{"compound": "bare rutile SnO2(110)", "system": "ordered monolayer of C6H6O (R-OH → RO* + H*, R = phenyl, H* on a surface anion), areal density 2.33 nm⁻², 1-molecule supercell", "method": "rev-vdW-DF2", "remark": "this kind of calculation missed its lab check; sensitive to the slab's thickness", "adlayer thickness from the outermost atom of the uncoated surface to that of the adsorbates, disregarding hydrogen [Å]": 2.6}
{"compound": "pristine Ni(111)", "system": "ordered monolayer of the thiol C12H26S (R-SH → RS* + ½ H2, R = dodecyl), areal density 5.5 nm⁻², 2-molecule supercell", "method": "rev-vdW-DF2", "remark": "this kind of calculation missed its lab check; not fully relaxed", "adlayer thickness from the outermost atom of the uncoated surface to that of the adsorbates, disregarding hydrogen [Å]": 16.0}
{"compound": "pristine Pt(111)", "system": "ordered monolayer of the carboxylic acid C13H23F3O2 (R-COOH → RCOO* + ½ H2, R = 12,12,12-trifluorododecyl), areal density 4.28 nm⁻², 2-molecule supercell", "method": "rev-vdW-DF2", "remark": "this kind of calculation missed its lab check", "adlayer thickness from the outermost atom of the uncoated surface to that of the adsorbates, disregarding hydrogen [Å]": 15.6}